First-principles data

Pd₄Ni, slab model of the (001) surface, about 9 Å thick ({100} on the underlying cubic axes), with Li for the outermost Pd by GGA-PBEsol => mean distance to the nearest neighbour 2.574 Å, height between the outermost atoms 6.876 Å, distance from a replaced site to the nearest atom of the rest of the film 2.571 Å
Sr₂InTaO₆ [No. 12], Se at the O position (Se_O) (3-fold site), 1 in 24 by r²SCAN => lattice constant a 10.16 Å, lattice constant b 5.757 Å, lattice constant c 5.812 Å, mean distance from the doped site to its 2 nearest neighbours 2.484 Å, change in volume per atom 4.122 %
(100) La₃Al₂Sn₂ surface [No. 71], 4.4 Å film by HSEsol (remark: doubtful: it includes the strain energy of another functional's geometry) => surface energy 1.15 J/m2
Mg3PtPd2 [P4/mmm], (101) surface, 11.5 Å film by MS-B86bl => work function 3.54 eV
CaSn2Te3, (001) film, about 13 Å thick ({110} on the underlying cubic axes) by HISS => theoretical band gap 0.54 eV
4H-NbSe2 [P-6m2], Br substituting for Se (site 1 of 4), 1 in 24 by r2SCAN+D3(BJ) => density of states within about 0.4 eV of the Fermi level 0.707 states/eV per atom
MgZn2S2Se [Imm2], (100) surface, 3.9 Å film by r2SCAN+D3(BJ) => ionization energy 6.35 eV
CaC2N2S2 [P-1] by PBEsol+D3(BJ) => theoretical widest gap near the Fermi level 3.430 eV, theoretical gap between filled and empty levels 3.430 eV
HfTi₃Cu₂ [No. 99] by r²SCAN => energy of formation -0.12 eV/atom
(010) Hf₂Mo₃Si₄ surface [No. 14], 10.0 Å film by HSEsol => theoretical band gap 0.00 eV
Ga6AlP3As4 [Imm2], neutral Al-on-P antisite (site 3 of 3), 28-atom cell by r2SCANh (remark: doubtful: the moment doesn't fit the electron count, so bands are partly filled on this k-mesh) => theoretical widest gap near the Fermi level 0.932 eV, theoretical gap between filled and empty levels 0.000 eV, net spin moment of the cell 0.998 μB, largest spin moment on one atom 0.134 μB
(112̄0) Zr₄GaSnC₂ surface [No. 187], 8.3 Å film by HSE12s => theoretical band gap 0.00 eV
Y5GeTe4 [I4/m] by PET-OMAD-S (machine-learned potential) => bulk modulus 66 GPa
Fe₃GaSn₂ [No. 191] by PBEsol+DMFT => largest lasting moment of a d shell in the paramagnet 1.697 μB, largest instantaneous moment of a d shell 2.278 μB
RhNiAl₂ [No. 123] by GGA-PBEsol => density of states within about 0.4 eV of the Fermi level 0.490 states/eV per atom
ZrRhAl2 [P4/mmm], Sn substituting for Al, 1 in 16 by r²SCAN => density of states within about 0.4 eV of the Fermi level 0.528 states/eV per atom